Calculations on a C atom (in C4H12NSi; bonded to 3 H and C; one of 2 alike) of the adsorbed product of the step SiH2(NEt2)2 → SiH2(NEt2)* + NEt2* on clean m-HfO$_{2}$(-111) (adsorbed at a surface density of 0.76 × 10¹⁴ per cm²) with r2SCAN+rVV10 (remark: the product may have lower forms) yield a carbon–hydrogen bond length of 1.09 angstrom, a bonded C–C distance of 1.51 angstrom and a z − z(top heavy atom of the adsorbate-free surface) of 2.1 angstrom.

With hybrid DFT (HSE06), we obtain for ruthenium on the tin site in tetragonal rutile tin dioxide (total spin moment of 3 μB in the +1 charge state and 2 μB in the 0 charge state) (remark: such barriers missed their lab check, and real ones can be far lower) a classical electron-capture energy barrier from the crossing of the configuration-coordinate curves, initial charge +1 of 0.23 eV, a Marcus barrier for electron capture in charge state +1 of 0.24 eV, a classical hole trapping barrier from configuration-coordinate potential energy curves, defect charge 0 before capture of 0.18 eV and a Marcus activation energy for hole capture by the defect in charge state 0 of 0.17 eV.

With r2SCAN+rVV10, we obtain for pyridine/Re(0001), clean surface (molecularly adsorbed at 0.95 per nm²) a shortest bond from adsorbate C to surface Re of 2.20 angstrom, a shortest bond from adsorbate N to surface Re of 2.11 angstrom, a maximum change in C–C bond length upon adsorption of 0.059 angstrom, a largest C-N bond length change, adsorbed minus free molecule of 0.053 angstrom and a largest C-H bond length change, adsorbed minus free molecule of 0.014 angstrom.

Calculations on a defect pair of copper on the gallium site and silicon on the arsenic site in zinc-blende gallium arsenide (minimum-energy configuration at every charge state) with hybrid DFT (HSE06) (remark: the pair may not be bound) yield a (-1/-2) level relative to the valence band maximum of 0.74 eV, a pressure derivative of the (-1/-2) level position above the valence-band maximum of 13 meV/GPa and a ∂(E$_{CBM}$ − ε(-1/-2))/∂P of 104 meV/GPa.

Calculations on the reaction Si* + 4 CH3OH(g) → Si vacancy holding 4 H + Si(OCH3)4(g) at a top Si atom (originally bonded to 4 O) on amorphous SiO2 with 1.4 free OH per nm² (1.45 nm² cell) with RPBE//r2SCAN+rVV10 (remark: r2SCAN+rVV10 missed its lab check on which materials etch; a state may be metastable; another Si also takes a fifth neighbour, which the equation doesn't show; one patch of a glass that a learned potential made; the site is in a strained three-membered ring; the surface is metastable, as it has a lower form) yield a ΔE$_{rxn}$ per atom removed (overall reaction) of -1.36 eV.

With r2SCAN+rVV10, we obtain for an unsupported 6-cation-layer slab model of the rutile (P42/mnm) GeO$_{2}$ (101) surface (lattice relaxed parallel to the surface, original as-cut areas, both faces bare) (remark: not checked against measurements) a cation layer 1 effective coordination number (layers numbered from the surface, mean of top and bottom) of 4.6, a cation layer 2 effective coordination number (layers numbered from the surface, mean of top and bottom) of 6.0 and a cation layer 3 effective coordination number (layers numbered from the surface, mean of top and bottom) of 6.0.

Calculations on Na on Al's site in wurtzite AlN (space group P63mc) (charge 0, spin 1, about Cs symmetry) with DD-PBE0 on HSE06 geometries yield a net unpaired spin on all aluminum atoms combined of 0.00 electrons, a net unpaired spin on all nitrogen atoms combined of 1.94 electrons and a net unpaired spin on all sodium atoms combined of 0.06 electrons.

Calculations on an ordered monolayer of the phosphonic acid C8H19O3P (R-PO(OH)2 → RPO3H* + H*, R = octyl, H* on a surface anion) on bare GaN(10-10) (2.43 molecules per nm², 2 per cell) with rev-vdW-DF2 (remark: protons moved, so the layer isn't quite the equation's product) yield a gauche defect count of the molecular tails of 0 per cell, a mean count of surface attachment bonds of 2 per molecule and an average O–Ga bond length (molecule–surface) of 1.85 angstrom.

With harmonic transition-state theory on rev-vdW-DF2, we obtain for SiHCl$_{3}$* dissociating to SiHCl$_{2}$* + Cl* on Ni/Si-terminated NiSi(111) at 0.6 iPr-dad/nm² (1.54 nm² cell, iPr-dad: 1,4-diisopropyl-1,4-diazabutadiene) (remark: this method missed its lab check on clean surfaces' barriers; the path may rise further; any barrier to entering the layer is left out; only an estimate, as no saddle converged) a log10 of the probability of reaction per impinging gas molecule at 300 °C, provided the layer does not block it of -2.1.

With binary-encounter-Bethe (BEB) theory on G0W0 levels//ωB97X-D3(BJ), we obtain for gaseous Sn(SiCl3)Cl3 (name: trichloro(trichlorosilyl)tin) (remark: this method missed its lab check) a peak total electron-impact ionisation cross-section of 25.8 Å².

Calculations on a single Ir adatom on diamond(111), with one H on each top C atom with DFT (PBEsol) (remark: the same calculation in r2SCAN+rVV10 missed its lab check on barriers; it has partly or wholly broken a bond of the surface) yield a lowest-barrier direction's hop activation energy of 1.034 eV.

With B3LYP-D4/C-PCM, we obtain for the Ge-H bond cleavage of cluster Ge(SiH$_{3}$)$_{3}$-H (SiGe model) by OH⁻(aq) with N(CH$_{3}$)$_{4}$⁺(aq) (direct mechanism with no adduct intermediate, 3 additional explicit waters, preformed etchant complex at 1 mol/L) (remark: this method missed its lab check; rough, as its top isn't a saddle; ωB97M-V's barriers for Ge and SiGe are far above those from measured etch rates) a free energy difference at 25 °C between the two points that fix the ωB97M-V barrier (upper minus lower) of 139.5 kJ mol⁻¹.

With a mean-field microkinetic model on r2SCAN+rVV10//rev-vdW-DF2 (worse than guessing on published processes), we obtain for thermal ALD of Cu on Cu(111) from [Cu(iPr-amd)]2, then AlH3(N(CH3)3) (doses: 10 Pa for 2 s then 100 Pa for 10 s, with 5 s purges, iPr-amd: N,N'-diisopropylacetamidinate) (remark: this model missed its lab check; the precursor already loosens a ligand as it lands; the model has no sink for the precursor's carbon, so any that stays limits growth; unlimited, CVD-like growth from an endless supply of gas, off the film's composition, with solid Cu9Al4 favoured; the co-reactant alone keeps depositing its own metal) a net per-cycle Cu growth at 100 °C of 54 atoms/nm² and a net per-cycle Cu growth at 200 °C of 6000 atoms/nm².

With DFT (r2SCAN), we obtain for Zn solute at the (21-31) twin boundary in hexagonal close-packed Ru (A = 0.93 nm² per solute) (remark: this method missed its lab check) a segregation energy at the preferred site with respect to the substitutional position in bulk Ru (negative = exothermic) of -0.63 eV.

Calculations on (001)-oriented polar orthorhombic ZrO$_{2}$ (space group Pca2_1) between short-circuited (110)-oriented tungsten electrodes (8 cation planes thick, bcc W strained to fit the film, abrupt single-domain model, polarization counted from cubic fluorite, with 1/2 H added for each outermost cation at its top interface, polarized toward the top interface) with HSE06 band edges on the r2SCAN+rVV10 line-up (remark: this method missed its lab check) yield an n-type SBH (polarization away from the interface) of 1.98 eV, a Φ$_{n}$ (P pointing toward the interface) of 2.13 eV, a Φ$_{p}$ (P pointing away from the interface) of 3.57 eV and a hole barrier Φ$_{h}$ at the interface with positive bound polarization charge of 3.42 eV.

With DFT (r2SCAN), we obtain for extra O atom at an interstitial site near the amorphous HfO$_{2}$/amorphous InGa$_{3}$Zn$_{2}$O$_{8}$ interface (a-HfO$_{2}$ side, 3.1 Å from interface 1, nearest neighbors 1 Hf and 2 O (q = +2), 4 Hf (q = -2)) (remark: one site in one model; shallow levels aren't counted; includes a wider rearrangement of the stack; the defect moves or rebonds away from this site; its depth differs with its charge) a stable charge state at the a-InGa$_{3}$Zn$_{2}$O$_{8}$ VBM of 2 e and a stable charge state at the CBM of amorphous InGa$_{3}$Zn$_{2}$O$_{8}$ of -2 e.

Calculations on an O atom (neighbours Ga at 1.93 Å (which has 5 O), Zn at 1.97 Å (4 O), Ga at 1.98 Å (4 O), Zn at 2.08 Å (4 O); 2.44 Å from the defect) at interstitial H (charge -1; as H on metal; nearest metals Zn at 1.7 Å, Ga at 1.7 Å, Ga at 2.8 Å, Ga at 3.0 Å and Ga at 3.4 Å) in a-GaZnO (Ga:Zn = 2:1) with LAK on r2SCAN geometries (remark: such values missed their lab check; a learned potential made the glass; usually not the lowest form at this charge) yield a ¹⁷O QCC (C_Q) of 2.50 MHz and a quadrupolar asymmetry parameter η$_{Q}$ of 0.61.

Calculations on an O atom (bonded to 2 In and 2 Zn at 1.88 to 2.22 Å) in amorphous In-Ga-Zn oxide (In:Ga:Zn = 3:1:1) (defect-free, quenched sample 7) with r2SCAN with semicore states (remark: such values missed their lab check; a learned potential made the glass; the sign means little, as η is near 1) yield a ¹⁷O QCC (C_Q) of 2.89 MHz.

Calculations on the formation of AlI$_{2}$* and I* from AlI$_{3}$* on the Al/Co-terminated CoAl(110) slab with PF$_{3}$ preadsorbed at a surface density of 3.3 nm⁻² (supercell area of 0.91 nm²) with r2SCAN+rVV10//rev-vdW-DF2 (remark: the same calculation in rev-vdW-DF2 missed its lab check on clean surfaces' barriers; the layer rearranges into a higher form than its reference, and a lower one may exist; the slab's lower magnetic state isn't used) yield a transition-state level on the energy profile, with the gas-phase reactant as zero of -2.46 eV and a ΔE$_{a}$,app (covered − clean), with gas-phase reference states of 1.25 eV.

Calculations on cleavage of the Si–O bond in Si(CH$_{3}$)$_{3}$-OSiH$_{3}$, a molecular model of low-k organosilicate glass, by aqueous H$_{3}$PO$_{4}$ + H$_{3}$O⁺ (direct mechanism with no adduct intermediate, 3 additional explicit waters, preformed etchant complex at 1 mol/L) with ωB97M-V/C-PCM//B3LYP-D4 (remark: this method missed its lab check) yield a ΔG‡(25 °C, largest rise from reactants or any earlier minimum) of 98.2 kJ mol⁻¹ and a log10 of the per-bond transition state theory rate in s⁻¹ at 25 °C with 1 M preformed etchant complex of -4.4.

With RPBE//rev-vdW-DF2, we obtain for SiBr$_{3}$Cl* dissociation into SiBr$_{2}$Cl* + Br* on ScSi(010) (Sc/Si termination, c < a < b setting) (remark: it probably has a faster way to split; the saddle is mainly another motion than the bond's breaking; the top lies below the separated reactants or products) an E$_{TS}$ − E$_{IS}$, with the adsorbed reactant as initial state of -0.01 eV and a transition-state level on the energy profile, with the gas-phase reactant as zero of -2.01 eV.

Calculations on Sr,W co-doped antipolar orthorhombic Pbca ZrO$_{2}$ with 6.25% Sr and 6.25% W on the cation sites (unstressed, disorder represented by a single Zr$_{28}$Sr$_{2}$W$_{2}$O$_{64}$ quasirandom cell) with r2SCAN+rVV10 yield a Bader charge of Sr (average) of 1.59 e, a Bader charge of Zr (average) of 2.68 e, a Bader charge of W (average) of 3.14 e and a Bader charge of O (average) of -1.32 e.

With optB88-vdW on rev-vdW-DF2 geometries, we obtain for an ordered monolayer of the thiol C4H10S (R-SH → RS* + H*, R = butyl, H* on a surface anion) on bare RuO2(110) (5.1 molecules per nm², 2 per cell) (remark: not checked against measurements; r2SCAN+rVV10's magnetism here may be an artefact; noisy by about 0.05 eV) a WF of the uncoated surface of 5.75 eV.

Calculations on a Si atom (bonded to 2 O at 1.64 to 1.66 Å, 1 C at 1.87 Å and 1 Si at 2.51 Å; 1.5 Å from the defect's centre; 0.4 Å into the amorphous SiO2 from the interface) at an O vacancy (charge 0; 0.3 Å into the amorphous SiO2 from the interface) in a stack of SiO2 on 4H-SiC(1-100) with PBEsol ΔSCF on HSE06 geometries (remark: atoms' shifts narrowly missed their lab check; one small model of the interface; the frozen core made Si's shifts 12% too large in test molecules; includes this model's interface dipole) yield a shift in the silicon 2p core-electron binding energy from its mean inside the pristine 4H-SiC of 0.81 eV, an initial-state contribution to the Si 2p core-level shift relative to the mean line position inside defect-free 4H-SiC of 0.54 eV and a final-state term of ΔBE(Si 2p) vs. avg. BE inside defect-free 4H-SiC of 0.27 eV.

With rev-vdW-DF2, we obtain for the band of the bend of CH bonded to two C and Ru (the 4th highest in wavenumber of 5 such; 2 modes per cell) at the reacting site after the step O-H* + RuCp2 → O-Ru(C5H5)* + CpH on hydroxylated α-Al2O3(0001), with 15.3 bridging OH per nm² (1.4 nm² cell) (remark: such values missed their lab check in r2SCAN+rVV10; the product may have lower forms) a harmonic band position averaged over modes with intensities as weights of 846 cm⁻¹.

With r2SCAN-D4//ωB97X-D3(BJ), we obtain for the gas-phase ligand exchange SiH2(CH3)2 + SiH4 → SiH3CH3 + SiH3CH3 (remark: not checked against measurements) a Δ$_{r}$H(298 K) of 2.4 kJ mol⁻¹.

Calculations on a defect pair of chlorine on the oxygen site and magnesium on the zirconium site in monoclinic zirconia (space group P2$_{1}$/c, No. 14) (charge 0, spin 1/2, on the O site with 3 Zr at a mean 2.09 Å, about C1 symmetry, nucleus: Mg with 5 O at 1.95 to 2.45 Å and 1 Cl at 2.34 Å, part of the defect, 2.33 Å from the atom with the most spin) with PBEsol on HSE06 geometries (remark: this charge is never the stable one; the isotropic part lacks core polarization) yield a ²⁵Mg isotropic hyperfine coupling constant of 1.01 MHz and a ²⁵Mg axial hyperfine parameter b (A∥ = a + 2b) of -0.18 MHz.

With r2SCAN+rVV10, we obtain for Ca/Si co-substituted AlN in the layered hexagonal phase, kept flat, with cation-site fractions of 16.7% and 16.7%, respectively (pinned to the wurtzite polymorph's (0001) surface mesh, biaxial in-plane strain of +3%, cation disorder from a single Al$_{32}$Ca$_{8}$Si$_{8}$N$_{48}$ SQS) an average volume per cation of 20.62 Å3, a ratio of the c to the a lattice parameter of 1.355 and a mean biaxial stress (tension positive) of -10.7 GPa.

Calculations on one He atom in glassy Ta$_{3}$N$_{5}$ (site of lowest insertion energy in one supercell, nearest atom of the unperturbed glass 2.6 Å from its center, tightest contact He–N 2.61 Å, thermal motion neglected) with r2SCAN+rVV10 (remark: a learned potential made the glass) yield a net atomic charge on He (Bader) of -0.03 e, a maximum displacement magnitude among the glass matrix atoms of 0.02 angstrom and a glass-network distortion energy ΔE$_{dist}$ of 0.00 eV.

With binary-encounter-Bethe (BEB) theory on G0W0 levels//ωB97X-D3(BJ), we obtain for gaseous BCl3(py) (name: trichloro(pyridine)boron) (remark: not checked against measurements) an electron-impact total ionization cross section (TICS) at 12 eV of 0.965 Å², an electron-impact total ionization cross section (TICS) at 15 eV of 4.01 Å², an electron-impact total ionization cross section (TICS) at 20 eV of 9.58 Å², an electron-impact total ionization cross section (TICS) at 30 eV of 17.6 Å², an electron-impact total ionization cross section (TICS) at 50 eV of 24.1 Å² and an electron-impact total ionization cross section (TICS) at 70 eV of 25.2 Å².

Calculations on sulfur on the silicon site in 4H-silicon carbide (space group P6$_{3}$mc, No. 186) (4H polytype, charge -1, spin 1/2, on the quasi-cubic site of Si, about Cs symmetry, nucleus: C with 1 S at 1.87 Å and 3 Si at 1.88 Å, 3.27 Å from the atom with the most spin) with r2SCAN on HSE06 geometries yield a N↑ − N↓ in the atom's Voronoi cell of 0.130 electrons.

Calculations on the reaction NH3(g) → NH2* + H* (dissociative adsorption; NH2 goes to the Ge atom and H to the Sn atom) at the two atoms of one dimer (bare Ge and bare Sn) on Ge(001)-(2×1):H surface, apart from the reacting sites (2.56 nm² supercell) with RPBE//r2SCAN+rVV10 (remark: not checked against measurements) yield an adsorption energy before reaction (negative if bound) of -0.64 eV and an energy of the product relative to the separated reactants of -0.07 eV.